{"compound": "Zn₂Ge₃O₈", "space_group": "P4₃32", "system": "Ga-for-Ge substitution", "method": "r²SCAN, against HSE06's band edges", "ionization energy of the deepest defect level, measured from the nearer band edge [eV]": 1.48, "dopant acceptor ionisation energy from the valence-band edge [eV]": 1.48}
{"compound": "Ag₆GeO₈S", "space_group": "I4₁/amd", "system": "Ga-for-Ge substitution", "method": "r²SCAN, against HSE06's band edges", "ionization energy of the deepest defect level, measured from the nearer band edge [eV]": 0.21, "acceptor ionization energy ΔE_A from the valence band edge [eV]": 0.21, "classical barrier for nonradiative carrier capture [eV]": 0.17, "acceptor-related photoluminescence band maximum ħω_max [eV]": 0.37}
{"compound": "HfBa₄O₆", "space_group": "R-3c", "system": "K-for-Ba substitution", "method": "r²SCAN, against HSE06's band edges", "ionization energy of the deepest defect level, measured from the nearer band edge [eV]": 0.62, "acceptor ionization energy ΔE_A from the valence band edge [eV]": 0.62}
{"compound": "Mg₃Tl₂Cl₈", "space_group": "C2/m", "system": "S-for-Cl substitution", "method": "r²SCAN+rVV10, against HSE06's band edges", "ionization energy of the deepest defect level, measured from the nearer band edge [eV]": 1.85, "defect donor level below the conduction band edge [eV]": 4.06, "acceptor ionization energy ΔE_A from the valence band edge [eV]": 1.85, "classical barrier for nonradiative carrier capture [eV]": 1.70, "acceptor-related photoluminescence band maximum ħω_max [eV]": 2.42}
{"compound": "ordered Bi₂Te₁.₅Se₁.₅", "space_group": "R3m", "system": "interstitial Ga", "method": "r²SCAN+rVV10, against HSE06's band edges", "ionization energy of the deepest defect level, measured from the nearer band edge [eV]": 0.16}
{"compound": "ZnCu₂SiTe₂Se₂", "space_group": "C2", "system": "Mn-for-Si substitution", "method": "r²SCAN, against HSE06's band edges", "ionization energy of the deepest defect level, measured from the nearer band edge [eV]": 0.58}
{"compound": "K3NaSn3Se8", "space_group": "P4/nbm", "system": "As on Se's site", "method": "r²SCAN+rVV10, against HSE06's band edges", "ionization energy of the deepest defect level, measured from the nearer band edge [eV]": 1.13, "defect donor level below the conduction band edge [eV]": 2.04, "dopant acceptor ionisation energy from the valence-band edge [eV]": 1.13}
{"compound": "3C-carborundum", "system": "Ga-for-Si substitution", "method": "r²SCAN, against HSE06's band edges", "ionization energy of the deepest defect level, measured from the nearer band edge [eV]": 0.27, "Ga acceptor level above the valence band maximum [eV]": 0.27}
{"compound": "ZrW₂O₈ (zirconium tungstate)", "space_group": "P2₁3", "system": "Al-for-Zr substitution", "method": "r²SCAN, against HSE06's band edges", "ionization energy of the deepest defect level, measured from the nearer band edge [eV]": 1.55, "Al acceptor ionization energy [eV]": 1.55}